We ran r2SCAN+rVV10 on the (2-1-13) surface of Hf2Te3 (R-3) and found that its surface energy is 0.7 J/m2.
We ran r2SCAN+rVV10 on Bi17As2 (C2/m) and found that its highest vibration at Γ, without the longitudinal shift is 152 cm⁻¹.
We ran DFT (r2SCAN) on SnSi₇N₁₀ (P2₁/m) and found that its density is 3.37 g/cm³, its energy above competing phases is 67 meV/atom and its cohesive energy is 5.75 eV/atom.
We ran r2SCAN+rVV10 on CsPbSb (P6₃mc) and found that its net magnetic moment is 0.0 μB/atom.
We ran r2SCAN+rVV10 on RaPtH3 (C2/c) and found that its shear modulus is 12 GPa and its Young's modulus is 33 GPa.
We ran DFT (r2SCAN) on CuPt-ordered InGaP₂ and found that its formation energy is -0.4 eV/atom.
When Bi₄Ti₃O₁₂ (I4̄3d) is calculated with r2SCAN+U, the highest vibration at Γ, without the longitudinal shift is 825 cm⁻¹, the share of the strongest infrared line in the strength of all is 59 %, the strength of the strongest infrared line is 13921 km/mol per formula unit, the strength per volume of all the infrared lines is 74.88 km/mol per Å³ and the frequency of the strongest infrared line is 661 cm⁻¹.
When Mn₂SiO₄ (Fd3̄m) is calculated with r2SCAN+U, the largest atomic moment is 4.22 μB, the magnetisation is 0.00 T and the lead of parallel spins over the best other order is -76 meV per magnetic atom. Measurements on Mn2SiO4 (orthorhombic, Pnma) find an ordered moment of 5 μB (for Mn, 4.2 K).
We ran Boltzmann equation in PET-MAD, on a structure that the potential relaxed and DFT didn't on Cu₃Hg₂Ga₃Sn₄Te₁₆ (P4̄) (temperature: 300) and found that its share of the lattice thermal conductivity that is tunnelling between modes at 300 K by the Boltzmann equation in a learned potential is 5.68 %, its share of the heat-carrying phonons' scattering that is by four-phonon collisions at 300 K by the Boltzmann equation in a learned potential is 14.6 %, its free path beyond which half of the heat is carried at 300 K by the Boltzmann equation in a learned potential is 59.6 nm, its lattice thermal conductivity along a at 300 K by the Boltzmann equation in a learned potential is 1.34 W/(m K), its lattice thermal conductivity along b at 300 K by the Boltzmann equation in a learned potential is 1.34 W/(m K) and its lattice thermal conductivity along c at 300 K by the Boltzmann equation in a learned potential is 1.69 W/(m K).
When Na₂SrCaHg₂Bi₂ (I4̄2d) is calculated with r2SCAN+rVV10, the formation energy is -0.7 eV/atom.
We ran DFT (r2SCAN) on NaCoGe₂O₆ (C2/m) (temperature: 300) and found that its lattice thermal conductivity along c at 300 K by the Boltzmann equation in r2SCAN is 2.70 W/(m K).
We ran r2SCAN+rVV10 on MnAlSi (Fdd2) and found that its density is 4.96 g/cm³, its energy above competing phases is 64 meV/atom and its cohesive energy is 4.29 eV/atom.
When Cu₃Pa₇O₁₉ (P6₃/m) is calculated with r2SCAN+U, the density is 7.97 g/cm³.
We ran DFT (r2SCAN) on Ca7Pd3O12 (C2) and found that its shear modulus is 57 GPa and its Young's modulus is 148 GPa.
We ran DFT (r2SCAN) on Ca2OBr2 (P21/m) and found that its shear modulus is 11 GPa and its Young's modulus is 29 GPa.
When a Pb₄Sn₂SbAsO₁₃(101̄) slab (C2) is calculated with DFT (r2SCAN), the surface energy is 0.9 J/m2.
We ran r2SCAN+rVV10 on Pb₃Rh₂Se₃ (R3̄) and found that its bulk modulus is 83 GPa.
We ran DFT (r2SCAN) on Tl₂HgS₄ (I4̄2m) and found that its shear modulus is 14 GPa and its Young's modulus is 35 GPa.
When a MoSe₂(112̄0) slab (R3m) is calculated with r2SCAN+rVV10, the surface energy is 1.9 J/m2.
We ran r2SCAN+rVV10 on MgGa2SiP4 (I-42m) and found that its bulk modulus is 85 GPa.
When GaAlP₂ (R3m) is calculated with DFT (r2SCAN), the net magnetic moment is 0.0 μB/atom.
We ran DFT (r2SCAN) on Li₄IrGa₂ (R3̄m) and found that its shear modulus is 32 GPa and its Young's modulus is 80 GPa.
When K₃TaNb₂(BO₃)₆ (P1̄) is calculated with DFT (r2SCAN), the density is 3.70 g/cm³, the energy above competing phases is 18 meV/atom and the cohesive energy is 6.43 eV/atom.
We ran Boltzmann equation in r2SCAN on tetragonal ZrOS (P4/nmm) and found that its share of the lattice thermal conductivity that is tunnelling between modes at 300 K by the Boltzmann equation in r2SCAN is 1.38 %, its ratio of the best direction's lattice thermal conductivity to the worst's at 300 K by the Boltzmann equation in r2SCAN is 1.82, its lattice thermal conductivity in its worst direction at 300 K by the Boltzmann equation in r2SCAN is 10.46 W/(m K), its mean width of the phonons, as a share of their frequency, in r2SCAN at 300 K is 0.9 % and its mean lattice thermal conductivity in r2SCAN at 300 K is 16.17 W/(m K).